Computed values

rev-vdW-DF2 run on Ga2SeS [No. 187], Cl-on-S substitution, on 1 of 8 sublattice sites (remark: doubtful: the moment doesn't fit the electron count, so bands are partly filled on this k-mesh) finished: total magnetization of the cell = 0.667 μ_B, maximum local spin moment = 0.051 μ_B
PBEsol run on delafossite CoPtO2, N-on-O substitution, x_N = 25% finished: total magnetization of the cell = 0.625 μ_B, maximum local spin moment = 0.394 μ_B
LDA run on InScN2 [No. 156], Pb-on-In substitution (site 1 of 3), on 1 of 9 sublattice sites (remark: doubtful) finished: total magnetization of the cell = 0.001 μ_B, maximum local spin moment = 0.000 μ_B
PBE run on Al2GaInO6 [No. 8], Hg-on-Al substitution (6-fold site), on 1 of 6 sublattice sites finished: total magnetization of the cell = 1 μ_B, maximum local spin moment = 0.185 μ_B